* Mg2VRh5B2 [P4/mbm, tetragonal]: r2SCAN meta-GGA (remark: the magnetic order is undecided) maximum local moment m_max 0.66 μ_B, magnetization 0.00 T, abs(P(E_F)) 0.00 %, lowest energy among non-FM spin configurations, referenced to FM -2 meV per magnetic atom
* Cu6ThO8 [Fm-3m, cubic]: r2SCAN+U shear elastic modulus 41 GPa, E 113 GPa
* ScPdBe2 [Fm-3m, cubic], (311) facet: r2SCAN meta-GGA E_vac − E_F 3.8 eV
* Al5N4 [Cmc21, orthorhombic]: r2SCAN meta-GGA ρ 3.11 g cm⁻³, decomposition energy (negative if stable) 119 meV atom⁻¹, E_coh 5.46 eV/atom, density of states at the Fermi level 0.06 per eV per atom
* NiTiMoO6 [C2/c, monoclinic]: r2SCAN+U (remark: the magnetic order is undecided) net magnetic moment μ 0.2 μB per atom
* V3Co3GaGe2 [P-62m, hexagonal]: r2SCAN meta-GGA maximum local moment m_max 1.41 μ_B, magnetization 0.75 T, abs(P(E_F)) 60 %, lowest energy among non-FM spin configurations, referenced to FM 32 meV per magnetic atom
* NaI (sodium iodide) [P63/mmc, hexagonal]: r2SCAN meta-GGA net magnetic moment μ 0.0 μB per atom
* BaNiTe3 [P21/m]: r2SCAN meta-GGA formation enthalpy -0.9 eV/atom
* Pd5As3 [Pnma]: r2SCAN+rVV10 calculated E_g 0.0 eV [lab value: Pd5As3 (phase not stated): band gap = 0 eV (a metal, no gap)]
* Sr2Th4H13 [P3m1]: r2SCAN meta-GGA ρ 7.19 g cm⁻³, decomposition energy (negative if stable) 3 meV atom⁻¹, E_coh 3.64 eV/atom, density of states at the Fermi level 0.23 per eV per atom
* Cu3PdSbSe5 [P212121, orthorhombic]: r2SCAN+rVV10 net magnetic moment μ 0.0 μB per atom
* CrB-type ScGa: r2SCAN meta-GGA (remark: the magnetic order is undecided) net magnetic moment μ 0.1 μB per atom
* Cs4SiTe4 [P-43m, cubic]: r2SCAN meta-GGA ρ 4.09 g cm⁻³, decomposition energy (negative if stable) 71 meV atom⁻¹, E_coh 2.82 eV/atom
* Ba2HfReN5 [C2/m, monoclinic]: r2SCAN meta-GGA net magnetic moment μ 0.0 μB per atom
* LaMg2MnGaP4 [P3m1, trigonal]: r2SCAN+rVV10 formation enthalpy -0.9 eV/atom
* K2GeSi [P23, cubic]: r2SCAN meta-GGA ρ 2.33 g cm⁻³, decomposition energy (negative if stable) 5 meV atom⁻¹, E_coh 2.78 eV/atom
* Mg2MnRuN4 [P4/mmm, tetragonal]: r2SCAN meta-GGA maximum local moment m_max 3.09 μ_B, magnetization 0.00 T, abs(P(E_F)) 0.00 %, lowest energy among non-FM spin configurations, referenced to FM -23 meV per magnetic atom
* RbFeO2 [Pna21], transition: Néel: HSE06 fit to orders mean-field Néel temperature T_N from HSE06 energy mapping 1263 K, Curie-Weiss temperature from HSE06 energy mapping -1322 K, magnon bandwidth from HSE06 energy mapping 130 meV, magnon velocity from HSE06 energy mapping 41.1 km s⁻¹
* Na4MgWO6 [P-1], (2-10) surface: r2SCAN+rVV10 γ_surf 1.0 J m-2
* HgWI6 [P-1], no spin: r2SCAN+rVV10 formation enthalpy -0.2 eV/atom
* Ca4TeSe3 [R-3m]: HSE06 hybrid DFT calculated minimum direct band gap 3.15 eV
* Co3B2 [Pnnm, orthorhombic]: r2SCAN meta-GGA volume 8 Å³ per atom
* Ca2CuSe3 [Pnma, orthorhombic]: r2SCAN meta-GGA calculated E_g 0.0 eV
* Ba2La2Ti4H3O9 [P63/mmc, hexagonal]: r2SCAN meta-GGA ρ 5.84 g cm⁻³, decomposition energy (negative if stable) 74 meV atom⁻¹, E_coh 5.87 eV/atom, density of states at the Fermi level 0.24 per eV per atom